Calculated properties

Ba2CuAgGe6 (space group Amm2) was studied in MS2 (remark: doubtful: it includes the strain energy of another functional's geometry), where its BaCuGe3–BaAgGe3 mixing energy (I4mm endmembers as reference) equals -2.837 meV per atom.